The (11-20) surface of Si3C (P-6m2) (6.8 Å film) was studied in hybrid DFT (HSE06) (remark: doubtful: it includes the strain energy of another functional's geometry), where its surface energy equals 0.45 J/m².
A sheet of Zr2VTe6 (C2/m, No. 12) (1L) was studied in HSE06+D3(BJ), where its net moment equals 0.20 μB per atom.
Within hybrid DFT (HSE06), the neutral point defect V_Cd (site 1 of 2) in cadmium monoxide (Pmmn, No. 59) (supercell of 24 atoms, under cadmium-rich conditions) (remark: doubtful: it includes the strain energy of another functional's geometry) is found to have a defect formation energy of 5.58 eV.
Within MEAM (force field), V3Co7 (C2/m) is found to have a bulk modulus of 183 GPa.
CaCoMnGe2 (I-4m2, No. 119) was studied in PBEsol+DMFT, where its largest lasting moment of a d shell in the paramagnet equals 2.289 μB and its largest instantaneous moment of a d shell equals 2.804 μB.
Within DFT (PBEsol), the point defect Fe_Si in akimotoite (magnesium metasilicate) (dopant: Fe, 7.14%) is found to have a net spin moment of the cell of 2 μB and a largest spin moment on one atom of 1.632 μB.
Within DFT (r2SCAN), Y5CS5 (C2/m) is found to have an energy of formation of -2.13 eV per atom.
MgHfBi (P4/nmm, No. 129) was studied in DFT (PBEsol), where its lowest optical phonon at the zone centre (negative if imaginary) equals 65.54 cm⁻¹.